Within HSE06 ΔSCF on r2SCAN geometries, an In atom (neighbours O at 2.05, 2.10, 2.12, 2.15 and 2.25 Å; nearest metal Ga at 3.02 Å; 2.12 Å from the defect) at an O vacancy (charge +2; the missing O was bonded to 1 In, 1 Ga and 2 Zn; nearest metals Ga at 1.9 Å, In at 2.1 Å, Zn at 2.5 Å, Zn at 2.5 Å and In at 3.7 Å) in amorphous phase of InGaZnO₄ (3 K/ps quench) (remark: not checked against measurements; a learned potential made the glass; without the cell's charged background, about 0.2 eV higher per unit of positive charge) is found to have a ΔE_B(In 3d) with respect to the pristine-film In average of 0.29 eV.
An In atom (with a share of the trapped electrons; neighbours O at 2.06, 2.11, 2.22 and 2.36 Å; nearest metal In at 2.72 Å; 3.79 Å from the defect) at interstitial H (charge -1; as a hydroxyl; nearest metals Zn at 2.4 Å, Ga at 2.5 Å, Zn at 3.0 Å, In at 3.2 Å and Ga at 3.3 Å) in amorphous In-Ga-Zn oxide (In:Ga:Zn = 4:2:3) was studied in r2SCAN ΔSCF (remark: not checked against measurements; a learned potential made the glass; it may ionize in a larger cell; metals trap two of the electrons, and in HSE06 such forms are almost never as stable as charge +1; includes a lasting rearrangement of the glass; without the cell's charged background, about 0.2 eV higher per unit of positive charge), where its ΔE_B(In 3d) with respect to the pristine-film In average equals -0.50 eV.
Within HSE06 ΔSCF on r2SCAN geometries, a chlorine-for-oxygen substitution in bixbyite In₂O₃ in Ia3̄ (charge +1, atom: In with 5 O at 2.07 to 2.20 Å and 1 Cl at 2.49 Å, 2.5 Å from the defect) (remark: such values missed their lab check, which had only other elements) is found to have an In 3d BE shift referenced to the same crystallographic site in the pristine host of 0.72 eV and an In 3d XPS chemical shift vs. the mean of all indium sites in the defect-free crystal of 0.68 eV.
An In atom (with a share of the trapped electrons; neighbours O at 2.11, 2.18, 2.20, 2.26 and 2.26 Å; nearest metal In at 2.87 Å; 1.86 Å from the defect) at an O vacancy (charge 0; the missing O was bonded to 3 In; nearest metals In at 1.7 Å, In at 1.9 Å, In at 2.3 Å, In at 3.1 Å and Ga at 3.3 Å) in amorphous In-Ga-Zn oxide (In:Ga:Zn = 2:1:1) was studied in LAK ΔSCF on r2SCAN geometries (remark: not checked against measurements; a learned potential made the glass), where its ΔE_B(In 3d) with respect to the pristine-film In average equals -0.68 eV.